First-principles data

bare GaAs(110) surface, Cl atom (bonded to Ga of the surface) of reacted SiHCl3 (split into Cl2HSi (on As) and Cl (on Ga)), coverage 0.74 per nm²; r2SCAN ΔSCF on r2SCAN+rVV10 geometries (remark: not checked against measurements; other products may be lower); Cl 2p3/2 BE shift (reference: Cl attached to Si in SiHCl3 vapor): -3.74 eV; initial-state contribution to the Cl 2p3/2 core-level shift relative to Cl bonded to Si in gas-phase SiHCl3: -1.48 eV; final-state component ΔE_final of the Cl 2p3/2 shift from Cl bonded to Si in SiHCl3 gas: -2.26 eV
bare tetragonal SrTiO3(001), TiO2-ended, ordered monolayer of the amine C8H19N (R-NH2 → RNH2*, R = octyl), 4.95 molecules per nm², 3 per cell; optB88-vdW on rev-vdW-DF2 geometries (remark: this kind of calculation missed its lab check; such changes were mostly too negative); ΔWF upon coating (vacuum-level offset, band bending not included): -2.89 eV
reaction Cu(hfac)(cod)* → Cu(hfac)* + cod* on Al-terminated θ-CuAl2(001) precovered with 3.8 CH3 per nm², 1.83 nm² cell, cod: 1,5-cyclooctadiene, hfac: hexafluoroacetylacetonate; optB88-vdW//rev-vdW-DF2 (remark: the same calculation in rev-vdW-DF2 missed its lab check on clean surfaces' barriers; the surface itself rearranges; a bond is so stretched that an adsorbate may be little more than its pieces; an adsorbed state may be short-lived; it may split as it lands; the saddle has no imaginary mode on a rigid slab; the search may have missed a lower arrangement of the layer; further bonds break past the saddle); ETS − EIS, with the adsorbed reactant as initial state: 0.89 eV
a single Pt adatom at an A step (with a square microfacet) of Hf(0001); transition-state theory on r2SCAN+rVV10 with PBEsol's prefactor (remark: this method missed its lab check on barriers; the program warned about an electronic state; the slab's magnetism may be an artefact); rate constant k(25 °C) per path for descent of the step by hopping: 1.8e-11 s⁻¹; rate constant k(100 °C) per path for descent of the step by hopping: 7.7e-07 s⁻¹; rate constant k(250 °C) per path for descent of the step by hopping: 0.15 s⁻¹; rate constant k(400 °C) per path for descent of the step by hopping: 130 s⁻¹
Mg3CdTe4 [No. 215], Au_i center, an ordered alloy; DFT-HSE06 (remark: a lower state may be missing; a further charge may be stable; this method missed its lab check); upper limit of the stable charge-state range: 1 e; lowest thermodynamically stable charge state: -1 e
bare Al(111) surface, C atom (in CO; bonded to O, and to Al of the surface) of the adsorbed product of the step Co(C5H5)(CO)* → Co(C5H5)* + CO* (earlier: CoCp(CO)2 dissociates at its bond to CO), coverage 0.91 per nm²; r2SCAN+rVV10 (remark: the product may have lower forms); C–O bond length: 1.14 Å; d(C–Al_surf): 2.00 Å; vertical position with respect to the top non-H surface atom prior to adsorption: 2.0 Å
diamond (Fd-3m) with Sn_C defects at a concentration of 5.5×10²¹ cm⁻³ (site fraction 3.12%), periodic array of neutral dopants, at the undoped r2SCAN lattice; DFT-r2SCAN (remark: not checked against measurements); calculated shift in band-gap energy when only the dopants' lattice strain is included: -0.225 eV
amorphous In-Ga-Zn oxide (In:Ga:Zn = 3:1:2), O atom (bonded to 3 In and 1 Zn; 2.02 Å from the defect) at interstitial H (charge -1; as a hydroxyl; nearest metals Ga at 2.3 Å, In at 2.6 Å, In at 2.8 Å, In at 2.8 Å and Ga at 3.0 Å); LAK on r2SCAN geometries (remark: such values missed their lab check; a learned potential made the glass; it may ionize in a larger cell; metals trap two of the electrons, and in HSE06 such forms are almost never as stable as charge +1); electric quadrupole coupling constant C_Q of the O-17 nucleus: 3.45 MHz
Ga2O3 with an amorphous structure, O atom (bonded to 3 Ga; 3.58 Å from the defect) at an O vacancy (charge +2; the missing O was bonded to 3 Ga; nearest metals Ga at 2.4 Å, Ga at 2.7 Å, Ga at 2.8 Å, Ga at 3.0 Å and Ga at 3.0 Å); LAK on r2SCAN geometries (remark: such values missed their lab check; a learned potential made the glass); electric quadrupole coupling constant C_Q of the O-17 nucleus: 5.00 MHz
a 6-layer stack of BN in Ab Ca Bc Ca Ab Bc stacking, sites lettered from the bottom, anions in capitals; rev-vdW-DF2 with spin-orbit coupling (remark: not checked against measurements); E_VBM(K) − E_vac (top side): -5.672 eV; share of the VBM partial charge density in layer 1 from the bottom: 0.00 %; share of the VBM partial charge density in layer 2 from the bottom: 0.00 %; share of the VBM partial charge density in layer 3 from the bottom: 100 %; share of the VBM partial charge density in layer 4 from the bottom: 0.00 %; share of the VBM partial charge density in layer 5 from the bottom: 0.00 %
α-Al2O3 [R-3c], Hf on Al's site next to a vacancy of O, charge 0, spin 1/2, about C1 symmetry, nucleus: O with 4 Al at 1.86 to 2.02 Å, 3.01 Å from the atom with the most spin; DFT-HSE06; net p-electron spin within the atom's projector augmented-wave sphere: 0.016 electrons
quartz-type GeO2, Al_Ge center, charge 0, spin 1/2, about C1 symmetry, nucleus: Ge with 4 O at 1.73 to 1.75 Å, 3.71 Å from the atom with the most spin; PBEsol on HSE06 geometries (remark: HSE06, which gave the structure, may spread the hole too far; the isotropic part lacks core polarization); a_iso(⁷³Ge): 0.70 MHz; uniaxial part (A∥ − A_iso)/2 of the Ge-73 hyperfine tensor: -0.05 MHz